Simulation summary

* loss of one H atom from adsorbed BH2N(CH3)2 to the Mo(321) surface, leaving BHN(CH3)2* and H*: rev-vdW-DF2 stretched B-H bond length in the TS geometry (bond breaking) 1.77 Å, ν_imag of the transition state (magnitude, slab frozen) 539 cm^-1, net QTAIM charge on the adsorbate in the transition state -0.89 e, ZPE correction to the forward barrier -0.14 eV
* interstitial O in amorphous In-Ga-Zn oxide (In:Ga:Zn = 1:4:1), at a site where it rests at charge 0 as a peroxide ion, with O bonded to Ga at 1.95 Å, Ga at 2.09 Å, and O bonded to Ga at 1.92 Å, Ga at 1.96 Å: DD-PBE0 (remark: a learned potential made the glass; not checked against measurements, and a related check on crystals missed; a single hole may be bound too weakly; one site in one model) U_eff -0.28 eV
* MoSi2 (I4/mmm), free-standing 1.17 nm thick (001) film, 9 atomic layers, both faces Si-terminated and cut 1.29 Å above the next Mo layer, with 9.7 O atoms/nm² adsorbed in an ordered layer on the top face, 300 K, current along [010], by projection on atomic spheres: r²SCAN (remark: partly reconstructed from the ideal cut) G_layer/G_total (ballistic, layer 6 from the top, Si) 1.0 %, G_layer/G_total (ballistic, layer 7 from the top, Si) 0.7 %, G_layer/G_total (ballistic, layer 8 from the top, Mo) 28.2 %, G_layer/G_total (ballistic, layer 9 from the top, Si) 9.2 %
* PtMo (Pmma, orthorhombic): r2SCAN + spin-orbit coupling + Boltzmann transport (remark: the same calculation in r2SCAN missed its lab check) a-axis phonon-limited resistivity at 373 K 23.4 μΩ cm, ρb(373 K), phonon-limited 19.8 μΩ cm, ρc(373 K), phonon-limited 50.1 μΩ cm, average electrical resistivity over crystal directions at 373 K, phonon scattering only 26.5 μΩ cm
* interstitial hydrogen close to the interface of SiO2 with the (001) face of silicon (model 2), 0.1 Å into the Si from interface 2, bonded to 2 Si at charge +1, bonded to 1 Si at charge -1: HSE (remark: one site in one model; its depth differs with its charge; this method missed its lab check) Et − Ev (0/-1), Si 1.04 eV, depth of the (0/-1) transition level below the Si conduction band edge 0.09 eV, 0/-1 CTL referenced to the VBM of amorphous SiO2 4.77 eV, E_CBM(a-SiO2) − ε(0/-1) 2.70 eV
* polar orthorhombic (Pca2_1) HfO2, Y on 6.25% of cation sites, Sc on 6.25% of cation sites, compensating O vacancies on 3.12% of O sites, no applied stress, Hf28Y2Sc2O62 quasirandom supercell (one configuration), homogeneous reversal via polar-spacer layer interchange: GGA-PBEsol (remark: the same calculation in r2SCAN+rVV10 missed its lab check; real films switch at far lower fields) intrinsic switching field from the maximum slope of the energy path, forward 9.3 MV/cm, theoretical intrinsic coercivity from the steepest slope of the polarization-reversal path, backward 7.5 MV/cm
* tungsten carbide (P-6m2, hexagonal), WC-type, (0001)[1-100] shear, other stress components relaxed: r²SCAN separation of the tungsten–carbon neighbours most extended by the load when sheared to 0% strain 2.199 Å, separation of the tungsten–carbon neighbours most extended by the load when sheared to 1.4% strain 2.215 Å, separation of the tungsten–carbon neighbours most extended by the load when sheared to 3.5% strain 2.240 Å, separation of the tungsten–carbon neighbours most extended by the load when sheared to 7% strain 2.287 Å, separation of the tungsten–carbon neighbours most extended by the load when sheared to 10.5% strain 2.347 Å, separation of the tungsten–carbon neighbours most extended by the load when sheared to 12.2% strain 2.388 Å
* gaseous NO2, name: nitrogen dioxide: CCSD(T)//ωB97X-D3(BJ) (remark: not checked against measurements; spin-contaminated) vertical ionization energy 11.29 eV
* gas-phase reaction Sb(OEt)3 → Sb(OH)(OEt)2 + C2H4: r2SCAN-D4//PBE0-D3(BJ) (remark: not checked against measurements) 298 K reaction enthalpy 59.0 kJ mol⁻¹
* MnP-type nickel monosilicide (Pnma, orthorhombic), diffusion of the Sn_Ni-V_Ni complex, path: the lowest for long-range travel along one line: r²SCAN (remark: a rival form or path lies close; not checked against measurements) lowest principal value of the migration dipole tensor, P_saddle − ⟨P_ground⟩ with the ground state averaged over its orientations (positive when it dilates the lattice) -1.4 eV, middle eigenvalue of ΔP = P_saddle − ⟨P_ground state⟩, with ⟨ ⟩ the average over orientations (positive for lattice expansion) 4.4 eV, largest eigenvalue of ΔPij = Pij(saddle) − ⟨Pij(ground state)⟩ averaged over orientations (positive for lattice expansion) 13.3 eV
* gas-phase dissociative ionization e⁻ + AlCl2(OiPr) → AlCl2⁺ + OiPr + 2 e⁻: CCSD(T)//ωB97X-D3(BJ) (remark: not checked against measurements) minimum energy thermochemically required for the reaction at 0 K 12.84 eV
* reduced-density amorphous InGaZnO4 (ρ = 5.24 g cm⁻³), O atom (bonded to 2 Ga and 2 Zn; 3.66 Å from the defect) at interstitial H (charge -1; as a hydroxyl; nearest metals Ga at 2.5 Å, Zn at 2.5 Å, In at 2.7 Å, Zn at 3.0 Å and In at 3.1 Å): r²SCAN (remark: not checked against measurements; a learned potential made the glass; it may ionize in a larger cell; metals trap two of the electrons, and in HSE06 such forms are almost never as stable as charge +1; includes a lasting rearrangement of the glass; without the cell's charged background, about 0.2 eV higher per unit of positive charge; with the core hole its sign may differ) O 1s binding energy shift in the initial-state approximation, relative to the O mean in the pristine film -0.13 eV, initial-state O 1s core-level binding energy shift relative to the same atom in the defect-free structure 0.24 eV
* gaseous CuI2, name: copper diiodide: ωB97X-D3(BJ) zero-point energy 0.034 eV
* 4H-SiC (P63mc), As on Si's site next to interstitial O, 4H polytype, charge +1, on the Si site with 4 C at 1.88 to 1.89 Å and the C site with 4 Si at 1.88 to 1.90 Å, atom: C with 1 O at 1.38 Å, 2 Si at 1.85 to 1.89 Å and 1 As at 1.89 Å, 1.4 Å from the defect: PBEsol ΔSCF on r2SCAN geometries (remark: such values missed their lab check) C 1s core-level shift relative to the same site in the perfect crystal 2.13 eV, C 1s core-level binding energy shift relative to the average over C sites in the perfect crystal 2.10 eV
* gas-phase dissociative electron attachment e⁻ + Si(NH2)(NMe2)2 → Si(NH2)(NMe2) + NMe2⁻: PBE0-D3(BJ)//ωB97X-D3(BJ) (remark: not checked against measurements) minimum energy thermochemically required for the reaction at 0 K 1.49 eV
* zircon-type ZrSiO4, point defect La_Si: r2SCAN with HSE06 band edges + a polaron self-interaction correction (remark: less sure for a partly filled d or f shell; a charge may not be stable; the host's gap may be too narrow; this method missed its lab check) acceptor ionization energy (0/-) 2.18 eV, (0/-) CTL below the CBM 4.27 eV
* reaction SiN(C(CH3)(NCH3))(CH3)* → Me-amd* + Si* on Si-terminated CoSi2(111), Me-amd: N,N'-dimethylacetamidinate: harmonic transition-state theory on RPBE//rev-vdW-DF2 log10 k_fwd (s⁻¹) at 200 °C -4.9, log10 k_fwd (s⁻¹) at 300 °C -1.5, log10 k_fwd (s⁻¹) at 400 °C 0.8, log10 of the reverse rate constant in s⁻¹ at 300 °C, per site at unit coverages 4.8
* Si-O bond cleavage in Si(OH)3-OH by HF in aqueous solution, 2 extra explicit H2O, [etchant] = 1 M, associative pathway: ωB97M-V/SMD//B3LYP-D4 (remark: this method missed its lab check) electronic part (gas phase) of the Gibbs activation barrier at 25 °C -13.6 kJ mol⁻¹, contribution of implicit solvation to the free energy of activation at 25 °C 15.3 kJ mol⁻¹, ΔZPVE term in ΔG‡ (25 °C) 11.4 kJ mol⁻¹, ΔH‡_thermal (25 °C, excl. ZPE) -4.6 kJ mol⁻¹, −TΔ‡S (25 °C) 57.1 kJ mol⁻¹
* aqueous [Si(C4H3O6)(OH)3]²⁻ ion, trigonal bipyramidal, singlet, ligand bound by 1 alcohol O and 1 carboxyl O, protonated at alcohol O; ligand, in any protonation state: L-tartrate: ωB97M-V/SMD//B3LYP-D4 with no outer waters Wiberg bond order from Si to the ligand's alcohol O 0.66, Wiberg bond index (WBI) for Si–O(carboxyl) 0.36, lowest Si–OH Wiberg bond index 0.63, largest Si–O(hydroxo) Wiberg bond index 0.69
* reaction chd* → cyclo[CH2CHCHCHCHCH]* + H* on Si-terminated TiSi(210) (axes b < c < a), chd: 1,3-cyclohexadiene: RPBE//rev-vdW-DF2 transition-state level on the energy profile, with the gas-phase reactant as zero 0.91 eV
* Ru single atom on defective free-standing graphene with one C vacancy: rev-vdW-DF2 on r2SCAN+rVV10 geometries (remark: not checked against measurements; leaving the opening costs more) Eb for penetration through the sheet, from the landing site 4.01 eV
* amorphous SiO2 with 4.1 OH per nm², surface O atom (bonded to Si, and to Si of the adsorbate; 0.4 Å below the adsorbate-free surface's top heavy atom) beside the adsorbed product of the step O-H* + SiH2I2 → O-SiH2I* + HI, coverage 0.69 per nm²: HSE06 ΔSCF on r2SCAN+rVV10 geometries (remark: its lab check passed, but had no case like this; one small patch, and a learned potential made the glass; the surface is metastable, as it has a lower form; the product may have lower forms) BE(O 1s) relative to E_vac of the surface prior to adsorption (single-line experimental calibration) 538.24 eV, O 1s BE shift from the substrate signal 0.07 eV
* a-InGaZnO (In:Ga:Zn = 1:2:1), O atom (neighbours Ga at 1.86 Å (which has 5 O), Zn at 1.88 Å (4 O), In at 2.20 Å (5 O); 3.08 Å from the defect) at an O vacancy (charge 0; the missing O was bonded to 3 In; nearest metals In at 1.8 Å, In at 2.0 Å, In at 2.6 Å, Ga at 3.4 Å and Ga at 4.0 Å), broadening width 1 eV, energies corrected to reproduce the experimental peak in ZnO: LAK with a full core hole on r2SCAN geometries (remark: such values missed their lab check; a learned potential made the glass; includes a lasting rearrangement of the glass) O K-edge absorption onset at a cross section of 0.25 Mb 531.76 eV, centre of gravity of the oxygen K-edge X-ray absorption spectrum over 528–548 eV 538.74 eV, E_peak (O K-edge XAS, peak 1 of 4) 533.6 eV, O K-edge NEXAFS peak energy (2nd peak out of 4) 535.2 eV, position of the 3rd of 4 oxygen K-edge X-ray absorption peaks 537.2 eV, 4th peak energy in O K-XANES (of 4 peaks) 541.3 eV
* Si0.5Ge0.5(100)-(2×1) surface, each dimer atom capped by one Cl, etch step Cl2(g) → Cl (held as an anion, near the surface but with no covalent bond to it) + Cl (on the site's own Ge and its neighbour Si), with the surface's Ge-Si (the named bond) parted (the first reaction of Cl2 near the Ge-Si dimer bond of (*Si)2(*SiCl)GeCl), site with one Si atom initially bonded to one Cl (2.04 Å) and three Ge (2.38, 2.39, 2.46 Å), 1.22 nm² surface cell: r2SCAN+rVV10 (remark: one random arrangement of the alloy) r‡(Cl-Cl), bond cleaved in the reaction 2.11 Å, lower bound on the magnitude of the transition-state imaginary frequency 78 cm^-1